1. wurtzite AlN, substitutional Si impurity at the Al site complexed with a substitutional Hf impurity at the Al site (Si_Al–Hf_Al), q = 0, point group C1: HSE06 at r²SCAN's lattice mean Si–N distance (defect Si to 3 N neighbours) 1.823 angstrom